calcium gallium nitride Ca6GaN5 in P6_3/mcm, Li incorporated on the Ca sublattice (Li_Ca), at the chemical potential limit most favorable to the defect by r2SCAN with HSE06 band edges => defect formation energy at mid-gap 1.72 eV
yttrium bismuth oxide Y3BiO3 in C2/m, Cl incorporated on the O sublattice (Cl_O), Wyckoff position 4i (0.06, 0, 0.19), at the chemical potential limit that most favours the defect by r2SCAN with HSE06 band edges => defect formation energy at mid-gap 1.29 eV
double perovskite Sr2CaIrO6, (10-1) facet, outermost layer O, subsurface O and O by r²SCAN => energy of occupied surface states above the valence band maximum 0.17 eV, directionally averaged tensile surface stress 0.2 N/m
Te2O3F2 in P-1, F on the O site (F_O), Wyckoff position 2i (0.14, 0.68, 0.07), at the chemical potential limit that most favours the defect by r2SCAN+rVV10 with HSE06 band edges (remark: further charges may be stable) => defect formation energy of the +1 charge state for EF at the valence band edge -2.25 eV, defect formation energy of the 0 charge state for EF at the valence band edge 1.27 eV, defect formation energy of the -1 charge state for EF at the valence band edge 4.50 eV